Calculated properties

AgIn$_2$Te$_4$ [I$\bar{4}$] | r²SCAN+rVV10 | absorption cross section per unit volume of a small sphere in water from 400 to 700 nm 7.9 μm²/μm³ | absorption cross section per unit volume of a small sphere in water from 700 to 1350 nm 10 μm²/μm³